Relaxed structures from a DFT study of these cases:
- In on Si's site with added H near the interface of Si3N4 on Si(001)
- In on Si's site near the interface of Si3N4 on Si(001)

They can include metastable forms and reference structures, such as a clean host or a free molecule. Learned potentials proposed many of the starting structures, and made any amorphous part.

A periodic cell (H19InN72Si162, charge -1, net moment 1 μB), relaxed in r2SCAN:
254
Lattice="11.5491 0 0 0 11.5491 0 0.5542 0.4135 28.1478" pbc="T T T"
N 6.866 3.529 0.027
Si 6.566 8.951 0.046
N 11.402 5.028 0.096
N 6.562 10.639 0.123
H 0.116 5.987 0.289
N 4.043 3.927 0.467
N 4.163 0.228 0.573
Si 9.717 0.459 0.801
Si 9.924 4.557 0.983
Si 9.72 8.469 0.974
Si 2.485 3.455 1.148
Si 5.646 3.793 1.215
Si 2.555 11.517 1.237
Si 2.821 7.719 1.316
Si 5.65 11.414 1.413
Si 5.215 7.829 1.54
Si 9.97 2.367 2.221
Si 2.132 5.657 2.335
Si 9.772 6.389 2.375
Si 5.889 5.802 2.502
Si 9.633 10.206 2.481
Si 5.998 1.913 2.579
Si 2.173 9.631 2.564
Si 2.272 1.8 2.706
Si 5.717 9.675 2.923
Si 8.04 2.156 3.727
Si 0.194 6.047 3.688
Si 0.11 9.88 3.75
Si 0.206 2.141 3.788
Si 7.875 6.042 3.764
Si 3.971 5.763 3.881
Si 7.825 9.845 3.944
Si 4.151 1.922 4.058
Si 3.843 9.726 4.215
Si 0.191 4.103 5.104
Si 7.933 4.074 5.114
Si 0.184 7.92 5.115
Si 0.174 0.21 5.185
Si 7.897 0.26 5.224
Si 7.852 7.881 5.224
Si 4.052 3.921 5.3
Si 3.955 7.691 5.309
Si 4.01 0.11 5.492
Si 9.836 4.054 6.507
Si 9.822 7.851 6.503
Si 9.82 0.16 6.588
Si 2.067 4.023 6.562
Si 6.026 4.024 6.559
Si 2.026 7.836 6.6
Si 5.934 7.828 6.589
Si 2.016 0.186 6.685
Si 6.017 0.171 6.684
Si 9.828 2.135 7.894
Si 9.825 5.965 7.899
Si 9.816 9.733 7.917
Si 2.042 2.139 7.979
Si 5.984 2.134 7.974
Si 2.059 5.929 7.953
Si 5.974 5.926 7.955
Si 2.074 9.748 7.97
Si 5.978 9.736 7.972
Si 4.012 2.137 9.286
Si 7.932 2.123 9.289
Si 11.69 2.148 9.343
Si 11.705 5.948 9.315
Si 4.012 5.951 9.281
Si 7.915 5.962 9.277
Si 4.024 9.747 9.306
Si 7.909 9.688 9.312
Si 11.71 9.721 9.33
Si 7.933 11.68 10.547
Si 4.025 0.163 10.582
Si 7.93 4.07 10.64
Si 11.708 11.699 10.592
Si 4.001 4.057 10.66
Si 11.711 4.085 10.712
Si 4.031 7.826 10.718
Si 7.855 7.793 10.757
Si 11.731 7.814 10.753
Si 6.003 11.681 11.846
Si 2.084 0.193 11.915
Si 5.979 4.049 11.927
Si 9.808 11.66 11.959
Si 2.095 4.105 12.064
Si 9.804 4.061 12.08
Si 2.128 7.833 12.137
Si 9.793 7.772 12.11
Si 5.907 7.734 12.157
Si 6.036 2.061 13.12
Si 2.064 2.11 13.242
Si 9.821 2.049 13.269
Si 5.975 9.825 13.269
Si 2.085 9.873 13.332
Si 9.799 9.751 13.357
Si 2.147 5.934 13.625
Si 9.79 5.904 13.595
Si 5.823 5.665 13.698
H 5.407 4.193 14.425
Si 7.873 2.011 14.5
Si 11.734 2.028 14.574
Si 4.058 10.094 14.579
In 4.098 2.344 14.736
Si 7.86 9.734 14.678
Si 11.717 9.784 14.716
Si 7.811 5.819 14.946
Si 11.755 5.919 14.993
Si 3.975 6.009 15.236
Si 7.844 11.723 15.92
Si 4.109 8.309 15.993
Si 11.668 11.737 16.018
Si 7.855 3.716 16.082
Si 11.729 3.782 16.103
Si 7.764 7.858 16.145
Si 4.047 0.255 16.218
Si 11.843 7.981 16.252
Si 3.962 3.936 16.75
H 9.606 9.787 17.15
Si 9.693 0.671 17.275
Si 9.796 3.144 17.285
Si 9.735 8.296 17.308
Si 2.353 8.713 17.423
Si 6.048 11.685 17.427
Si 2.008 11.797 17.427
Si 5.917 8.548 17.485
Si 6.15 3.239 17.665
Si 1.814 3.332 17.769
N 6.149 10.125 18.234
N 2.084 10.261 18.303
N 6.286 1.558 18.476
N 1.624 1.65 18.509
N 2.768 7.46 18.578
N 5.658 7.374 18.748
H 6.353 6.63 18.762
N 9.808 3.997 18.884
H 11.579 7.197 18.932
H 6.921 10.075 18.913
N 6.663 4.352 18.97
N 1.324 4.549 18.974
Si 4.18 6.856 19.424
Si 9.919 11.158 19.401
N 4.021 5.124 19.473
N 11.118 9.89 19.471
Si 1.352 7.351 19.567
Si 9.814 8.711 19.618
Si 8.235 4.071 19.683
Si 11.326 4.255 19.774
Si 1.226 10.159 19.824
Si 0.772 1.373 20.061
N 8.736 10.077 20.127
N 10.657 0.872 20.236
Si 6.422 1.695 20.223
Si 5.382 4.319 20.204
Si 2.467 4.913 20.285
H 10.037 1.659 20.388
N 7.833 2.622 20.63
N 1.622 8.748 20.588
N 5.115 2.721 20.716
N 0.496 2.928 20.672
N 1.748 6.351 20.847
N 1.573 11.545 20.841
H 4 10.259 20.881
N 9.297 7.764 21.001
H 6.137 8.686 21.03
N 8.399 5.051 21.103
N 4.164 7.194 21.205
N 10.955 5.075 21.288
N 5.994 0.57 21.515
H 6.52 5.812 21.623
Si 2.585 7.741 21.55
Si 8.35 9.22 21.605
N 5.788 5.115 21.689
Si 9.598 6.154 21.694
N 6.623 9.222 21.75
N 3.091 4.387 21.831
N 3.989 10.404 21.893
Si 8.303 3.591 22.005
Si 11.25 3.492 22.056
Si 4.891 1.804 22.162
Si 4.288 5.718 22.223
Si 2.653 11.482 22.241
Si 5.703 10.58 22.294
N 3.176 1.583 22.375
N 9.788 2.781 22.397
H 11.601 8.748 22.47
Si 2.508 3.114 22.845
H 11.031 11.574 22.804
N 11.315 7.978 23.064
N 2.421 8.083 23.139
N 0.825 3.046 23.228
N 8.968 9.543 23.239
N 9.293 6.421 23.43
N 7.994 3.809 23.721
N 5.447 2.039 23.823
Si 9.823 8.088 23.835
N 2.106 10.843 23.822
N 10.897 11.526 23.814
N 8.227 0.945 23.863
Si 9.108 2.416 23.914
N 4.22 5.953 23.931
Si 1.11 7.436 23.948
N 6.056 10.826 24.007
N 1.359 5.793 24.107
H 4.442 7.926 24.25
Si 9.233 11.082 24.18
Si 2.676 9.253 24.335
Si 6.592 0.885 24.446
N 3.084 3.532 24.387
H 0.595 5.277 24.531
Si 8.395 5.328 24.485
N 4.31 8.823 24.707
Si 11.987 2.743 24.848
Si 2.828 5.206 24.756
Si 0.802 11.541 24.78
N 7.045 6.301 24.895
Si 5.498 5.641 25.026
N 10.28 2.508 25.084
Si 4.471 2.798 25.073
N 1.413 8.436 25.346
Si 5.567 9.772 25.291
N 1.297 1.486 25.539
N 10.103 8.397 25.561
N 5.244 4.139 25.799
N 11.95 4.083 25.911
N 8.815 10.837 25.858
N 9.12 4.888 26.017
N 6.584 1.011 26.191
N 11.886 10.717 26.153
N 3.93 1.73 26.316
Si 10.31 3.724 26.258
N 6.99 8.84 26.284
Si 11.667 9.039 26.271
Si 8.825 9.225 26.358
N 2.818 5.339 26.497
Si 6.773 7.076 26.451
N 4.758 10.581 26.527
N 5.198 6.519 26.581
Si 2.312 1.716 26.942
Si 5.044 0.636 27.002
H 4.05 10.038 27.003
Si 8.008 11.939 27.032
Si 4.447 5.061 27.079
Si 1.421 4.574 27.167
H 10.263 3.259 27.642
Si 8.589 5.084 27.685
N 7.797 6.584 27.695
Si 12.003 11.078 27.83
N 9.04 1.33 27.901
N 2.062 3.178 27.941
H 2.996 8.316 28.033
N 11.61 9.248 28.036
N 2.045 11.88 27.994
H 7.763 2.975 28.12
H 8.39 7.313 28.08
N 8.848 9.002 28.067

A periodic cell (H19InN72Si162, charge -1, net moment 1 μB), relaxed in r2SCAN:
254
Lattice="11.5491 0 0 0 11.5491 0 0.5542 0.4135 28.1478" pbc="T T T"
N 6.868 3.528 0.018
Si 6.566 8.95 0.039
N 11.404 5.028 0.09
N 6.563 10.638 0.115
H 0.12 5.987 0.28
N 4.046 3.925 0.46
N 4.166 0.23 0.567
Si 9.719 0.459 0.791
Si 9.925 4.561 0.976
Si 9.72 8.468 0.969
Si 2.489 3.454 1.14
Si 5.649 3.792 1.206
Si 2.559 11.516 1.229
Si 2.828 7.717 1.305
Si 5.654 11.415 1.405
Si 5.219 7.828 1.534
Si 9.976 2.369 2.208
Si 2.138 5.657 2.324
Si 9.777 6.392 2.368
Si 5.895 5.802 2.493
Si 9.638 10.208 2.473
Si 6.005 1.914 2.569
Si 2.18 9.628 2.553
Si 2.28 1.8 2.695
Si 5.724 9.675 2.915
Si 8.048 2.159 3.715
Si 0.202 6.052 3.678
Si 0.12 9.882 3.735
Si 0.216 2.149 3.769
Si 7.88 6.045 3.756
Si 3.977 5.766 3.871
Si 7.831 9.848 3.936
Si 4.158 1.926 4.045
Si 3.849 9.728 4.204
Si 0.203 4.108 5.089
Si 7.944 4.076 5.103
Si 0.196 7.926 5.105
Si 0.195 0.217 5.159
Si 7.91 0.265 5.212
Si 7.861 7.883 5.215
Si 4.061 3.924 5.289
Si 3.964 7.694 5.299
Si 4.021 0.115 5.477
Si 6.036 4.027 6.547
Si 9.851 4.056 6.491
Si 9.834 7.856 6.492
Si 9.848 0.168 6.555
Si 2.078 4.028 6.55
Si 2.038 7.842 6.592
Si 5.944 7.834 6.579
Si 2.029 0.196 6.669
Si 6.027 0.179 6.667
Si 9.856 2.133 7.868
Si 2.072 5.932 7.943
Si 5.987 5.93 7.941
Si 9.846 5.966 7.883
Si 9.846 9.753 7.887
Si 2.058 2.145 7.968
Si 5.997 2.138 7.961
Si 5.99 9.748 7.954
Si 2.086 9.761 7.955
Si 4.026 2.146 9.278
Si 7.96 2.118 9.254
Si 11.707 2.146 9.332
Si 11.721 5.944 9.309
Si 4.027 5.951 9.27
Si 7.934 5.963 9.255
Si 7.939 9.737 9.267
Si 11.727 9.722 9.319
Si 4.035 9.769 9.29
Si 4.029 0.177 10.583
Si 7.928 0.154 10.551
Si 7.976 4.053 10.598
Si 11.712 11.696 10.581
Si 4.021 4.063 10.662
Si 11.74 4.079 10.707
Si 0.214 7.811 10.745
Si 4.029 7.84 10.686
Si 7.933 7.842 10.675
Si 2.082 0.179 11.908
Si 5.995 0.204 11.867
Si 6.033 4.041 11.881
Si 5.983 7.879 12.011
Si 9.812 11.666 11.951
Si 2.117 4.083 12.074
Si 9.826 4.058 12.065
Si 2.153 7.815 12.149
Si 9.82 7.782 12.094
Si 2.048 2.081 13.245
Si 6.005 2.13 13.18
Si 9.819 2.052 13.264
Si 6.164 5.901 13.28
Si 9.806 9.755 13.347
Si 2.084 9.859 13.331
Si 5.982 9.878 13.27
Si 2.129 5.904 13.647
Si 9.821 5.907 13.572
H 4.934 5.797 14.313
Si 7.875 2.013 14.497
Si 11.72 2.022 14.575
Si 4.05 10.038 14.587
Si 7.867 9.74 14.67
Si 11.714 9.778 14.718
In 4.046 2.301 14.763
Si 7.852 5.833 14.899
Si 11.747 5.916 14.995
Si 3.656 5.945 15.525
Si 7.831 11.724 15.916
Si 4.085 8.264 16.023
Si 11.656 11.731 16.021
Si 7.83 3.726 16.063
Si 11.724 3.78 16.102
Si 7.748 7.857 16.128
Si 4.022 11.758 16.215
Si 11.836 7.973 16.253
Si 3.929 3.872 16.769
H 9.585 9.777 17.148
Si 9.676 0.674 17.272
Si 9.78 3.156 17.272
Si 9.721 8.286 17.301
Si 2.336 8.713 17.439
Si 6.029 11.672 17.42
Si 1.992 11.773 17.437
Si 5.906 8.534 17.489
Si 6.132 3.231 17.662
Si 1.797 3.301 17.778
N 6.147 10.113 18.23
N 2.062 10.249 18.326
N 6.28 1.547 18.468
N 1.597 1.626 18.518
N 2.755 7.466 18.599
H 6.341 6.616 18.768
N 5.653 7.366 18.758
N 9.795 3.995 18.877
H 11.566 7.185 18.936
H 6.918 10.066 18.908
N 6.652 4.343 18.964
N 1.316 4.532 18.976
Si 4.17 6.853 19.432
Si 9.896 11.151 19.4
N 4.011 5.122 19.477
N 11.095 9.883 19.47
Si 1.335 7.343 19.578
Si 9.794 8.704 19.612
Si 8.223 4.065 19.68
Si 11.315 4.245 19.771
Si 1.2 10.148 19.84
Si 0.748 1.358 20.069
N 8.712 10.067 20.12
N 10.632 0.859 20.246
Si 6.413 1.687 20.217
Si 5.371 4.312 20.201
Si 2.459 4.905 20.283
H 10.013 1.646 20.407
N 7.822 2.616 20.627
N 1.59 8.736 20.608
N 5.105 2.712 20.709
N 0.476 2.916 20.671
N 1.738 6.34 20.852
H 3.988 10.255 20.877
N 1.549 11.534 20.856
N 9.285 7.757 20.998
H 6.124 8.675 21.034
N 8.388 5.045 21.099
N 4.153 7.19 21.21
N 10.944 5.068 21.284
N 5.984 0.562 21.509
H 6.513 5.802 21.62
Si 2.573 7.732 21.555
Si 8.336 9.213 21.602
N 5.779 5.107 21.685
Si 9.587 6.147 21.689
N 3.083 4.378 21.83
N 6.61 9.212 21.752
N 3.978 10.398 21.89
Si 8.292 3.586 22.003
Si 11.24 3.488 22.055
Si 4.881 1.797 22.156
Si 4.28 5.711 22.221
Si 2.643 11.474 22.243
Si 5.692 10.573 22.291
N 3.167 1.575 22.373
N 9.778 2.778 22.396
H 11.6 8.733 22.457
Si 2.5 3.107 22.843
H 11.029 11.568 22.8
N 11.312 7.974 23.065
N 2.417 8.075 23.144
N 0.816 3.042 23.226
N 8.961 9.538 23.234
N 9.286 6.418 23.424
N 7.985 3.806 23.719
N 5.441 2.034 23.816
Si 9.818 8.085 23.83
N 2.102 10.836 23.826
N 10.893 11.522 23.81
N 8.221 0.941 23.857
Si 9.1 2.413 23.912
N 4.214 5.947 23.928
Si 1.104 7.431 23.951
N 6.048 10.823 24.003
N 1.353 5.787 24.106
H 4.438 7.922 24.249
Si 9.229 11.079 24.173
Si 2.671 9.246 24.337
Si 6.586 0.881 24.439
N 3.078 3.526 24.384
H 0.589 5.269 24.528
Si 8.39 5.326 24.48
N 4.306 8.818 24.708
Si 11.98 2.737 24.845
Si 2.823 5.201 24.752
Si 0.797 11.535 24.777
N 7.041 6.299 24.889
Si 5.494 5.638 25.021
N 10.273 2.504 25.082
Si 4.467 2.795 25.067
N 1.409 8.429 25.348
Si 5.563 9.769 25.288
N 1.292 1.481 25.536
N 10.099 8.393 25.557
N 5.241 4.135 25.792
N 11.946 4.076 25.91
N 8.812 10.834 25.851
N 9.12 4.889 26.011
N 11.88 10.713 26.15
N 6.582 1.01 26.184
N 3.928 1.726 26.31
Si 10.305 3.721 26.254
N 6.988 8.838 26.28
Si 11.662 9.034 26.269
Si 6.77 7.074 26.445
Si 8.822 9.223 26.352
N 2.816 5.335 26.493
N 4.758 10.578 26.525
N 5.195 6.516 26.576
Si 2.31 1.712 26.936
Si 5.044 0.635 26.996
H 4.048 10.037 27.001
Si 8.008 11.937 27.024
Si 4.445 5.058 27.072
Si 1.419 4.57 27.162
H 10.254 3.259 27.638
Si 8.589 5.085 27.679
N 7.795 6.583 27.689
Si 12.003 11.075 27.826
N 9.041 1.328 27.892
N 2.062 3.175 27.936
H 3.003 8.316 28.021
N 11.61 9.245 28.033
N 2.046 11.877 27.989
H 7.764 2.975 28.109
H 8.387 7.314 28.074
N 8.848 9.001 28.061

A periodic cell (H19InN72Si162, charge -2), relaxed in r2SCAN:
254
Lattice="11.5491 0 0 0 11.5491 0 0.5542 0.4135 28.1478" pbc="T T T"
N 6.855 3.541 0.014
N 11.393 5.037 0.077
Si 6.566 8.96 0.057
N 6.555 10.648 0.115
H 0.136 5.979 0.311
N 4.038 3.932 0.458
N 4.158 0.23 0.564
Si 9.712 0.468 0.803
Si 9.921 4.568 0.985
Si 9.719 8.475 0.98
Si 2.478 3.469 1.149
Si 5.641 3.803 1.213
Si 2.549 11.527 1.238
Si 2.818 7.735 1.313
Si 5.644 11.425 1.414
Si 5.206 7.835 1.536
Si 9.969 2.382 2.219
Si 2.13 5.675 2.333
Si 9.771 6.404 2.371
Si 5.887 5.811 2.498
Si 9.634 10.222 2.477
Si 5.991 1.927 2.575
Si 2.164 9.643 2.563
Si 2.263 1.812 2.699
Si 5.716 9.681 2.917
Si 8.034 2.173 3.715
Si 0.19 6.059 3.687
Si 0.201 2.155 3.785
Si 7.871 6.053 3.755
Si 0.106 9.894 3.753
Si 3.967 5.78 3.876
Si 7.823 9.857 3.935
Si 4.141 1.942 4.045
Si 3.839 9.736 4.207
Si 0.193 4.118 5.103
Si 7.933 4.088 5.111
Si 0.186 7.933 5.12
Si 0.169 0.228 5.189
Si 7.894 0.278 5.213
Si 7.848 7.891 5.217
Si 4.047 3.937 5.298
Si 3.948 7.703 5.312
Si 4.005 0.126 5.477
Si 9.839 4.068 6.503
Si 9.816 7.858 6.499
Si 9.809 0.184 6.586
Si 2.067 4.035 6.565
Si 6.023 4.044 6.556
Si 2.024 7.843 6.609
Si 5.931 7.842 6.586
Si 2.017 0.198 6.682
Si 6.011 0.193 6.671
Si 9.824 2.158 7.891
Si 9.824 5.974 7.898
Si 9.802 9.751 7.892
Si 2.053 2.151 7.975
Si 5.982 2.154 7.965
Si 2.064 5.936 7.96
Si 5.971 5.942 7.952
Si 2.071 9.763 7.964
Si 5.968 9.759 7.955
Si 4.019 2.154 9.289
Si 7.925 2.162 9.291
Si 11.695 2.154 9.333
Si 4.017 5.959 9.291
Si 7.912 5.98 9.277
Si 11.706 5.954 9.315
Si 7.899 9.719 9.291
Si 11.691 9.722 9.301
Si 4.019 9.768 9.3
Si 7.932 0.159 10.533
Si 4.025 0.182 10.586
Si 11.687 11.691 10.563
Si 4.013 4.068 10.681
Si 7.914 4.102 10.668
Si 11.717 4.086 10.712
Si 4.016 7.847 10.712
Si 7.87 7.828 10.739
Si 11.728 7.831 10.741
Si 6.011 0.186 11.84
Si 2.057 11.716 11.882
Si 9.801 11.671 11.95
Si 5.966 4.138 11.99
Si 2.1 4.117 12.064
Si 9.809 4.075 12.075
Si 2.117 7.842 12.13
Si 5.918 7.831 12.116
Si 9.798 7.786 12.098
Si 6.109 2.13 13.117
Si 1.979 2.09 13.188
Si 9.823 2.06 13.259
Si 9.804 9.76 13.345
Si 2.084 9.874 13.338
Si 5.987 9.886 13.278
Si 2.152 5.949 13.623
Si 5.876 5.912 13.585
Si 9.811 5.919 13.58
In 4.08 1.899 14.52
Si 7.905 2.01 14.524
Si 11.711 2.02 14.586
Si 4.059 10.071 14.597
Si 7.874 9.734 14.678
Si 11.716 9.784 14.719
Si 7.821 5.842 14.92
Si 11.761 5.93 14.996
Si 4.023 6.041 15.198
H 3.856 3.494 15.495
Si 7.851 11.713 15.927
Si 4.142 8.295 16.011
Si 11.656 11.728 16.026
Si 7.861 3.739 16.071
Si 11.728 3.788 16.096
Si 7.781 7.861 16.151
Si 11.849 7.984 16.255
Si 4.03 11.739 16.311
Si 3.985 4.098 16.905
H 9.601 9.795 17.193
Si 9.687 0.677 17.291
Si 9.798 3.147 17.283
Si 9.745 8.302 17.314
Si 2.353 8.707 17.416
Si 6.07 11.665 17.445
Si 1.983 11.777 17.444
Si 5.946 8.538 17.499
Si 6.178 3.209 17.654
Si 1.79 3.314 17.763
N 6.171 10.111 18.263
N 2.073 10.244 18.323
N 6.317 1.542 18.483
N 1.612 1.641 18.523
N 2.775 7.455 18.577
H 6.363 6.613 18.773
N 5.672 7.36 18.76
N 9.806 3.994 18.886
H 11.585 7.187 18.924
H 6.947 10.061 18.936
N 6.666 4.332 18.962
N 1.318 4.536 18.967
N 4.02 5.101 19.43
Si 4.184 6.848 19.418
Si 9.914 11.156 19.413
N 11.111 9.888 19.495
Si 1.355 7.343 19.561
Si 9.808 8.708 19.622
Si 8.235 4.065 19.686
Si 11.321 4.251 19.775
Si 1.219 10.147 19.838
Si 0.765 1.366 20.076
N 8.727 10.073 20.131
Si 6.432 1.683 20.229
Si 5.383 4.298 20.191
N 10.65 0.866 20.259
Si 2.463 4.899 20.273
H 10.031 1.655 20.41
N 7.832 2.621 20.64
N 1.618 8.731 20.594
N 5.113 2.704 20.705
N 0.493 2.927 20.675
N 1.748 6.336 20.836
H 4.003 10.265 20.876
N 1.567 11.536 20.852
N 9.291 7.761 21.004
H 6.141 8.688 21.022
N 8.395 5.051 21.102
N 4.158 7.17 21.196
N 10.952 5.076 21.286
N 5.997 0.561 21.516
H 6.519 5.797 21.6
Si 2.581 7.724 21.55
Si 8.348 9.216 21.611
N 5.784 5.104 21.667
Si 9.595 6.154 21.696
N 3.098 4.375 21.814
N 6.62 9.212 21.754
N 3.99 10.399 21.889
Si 8.302 3.594 22.011
Si 11.25 3.497 22.06
Si 4.89 1.795 22.159
Si 4.29 5.704 22.219
Si 2.653 11.474 22.245
Si 5.703 10.572 22.298
N 3.176 1.576 22.37
N 9.788 2.788 22.401
H 11.602 8.753 22.479
Si 2.509 3.108 22.84
H 11.031 11.576 22.8
N 11.315 7.976 23.063
N 2.423 8.075 23.137
N 0.826 3.047 23.226
N 8.969 9.541 23.238
N 9.295 6.419 23.43
N 7.989 3.809 23.722
N 5.448 2.037 23.815
Si 9.824 8.088 23.84
N 2.108 10.836 23.822
N 10.899 11.525 23.811
N 8.227 0.946 23.856
Si 9.107 2.417 23.917
N 4.224 5.947 23.92
Si 1.11 7.434 23.949
N 6.057 10.824 24.005
N 1.361 5.789 24.096
H 4.449 7.925 24.239
Si 9.235 11.083 24.181
Si 2.679 9.246 24.337
Si 6.593 0.883 24.444
N 3.09 3.532 24.375
H 0.602 5.273 24.533
Si 8.395 5.328 24.49
Si 2.83 5.205 24.75
N 4.315 8.821 24.697
Si 11.986 2.744 24.846
Si 0.804 11.54 24.78
N 7.045 6.302 24.887
Si 5.5 5.641 25.024
N 10.28 2.508 25.084
Si 4.473 2.797 25.07
N 1.412 8.434 25.343
Si 5.572 9.768 25.293
N 1.301 1.487 25.529
N 10.102 8.401 25.56
N 5.242 4.14 25.791
N 11.949 4.087 25.902
N 8.813 10.84 25.853
N 9.12 4.887 26.015
N 6.582 1.015 26.184
N 11.888 10.718 26.15
N 3.93 1.729 26.306
Si 10.31 3.724 26.261
N 6.988 8.843 26.27
Si 11.667 9.041 26.276
Si 6.772 7.083 26.445
Si 8.821 9.229 26.358
N 2.817 5.344 26.486
N 4.751 10.582 26.515
N 5.197 6.521 26.569
Si 2.313 1.719 26.939
Si 5.043 0.636 27
H 4.064 10.033 27.014
Si 8.008 11.945 27.032
Si 4.444 5.065 27.075
Si 1.418 4.579 27.161
H 10.272 3.259 27.642
Si 8.588 5.09 27.688
N 7.803 6.593 27.679
Si 11.999 11.085 27.833
N 9.045 1.338 27.886
N 2.063 3.184 27.926
H 2.989 8.338 28.029
N 11.606 9.252 28.033
N 2.044 11.886 27.986
H 7.75 2.987 28.109
H 8.383 7.322 28.081
N 8.845 9.011 28.064
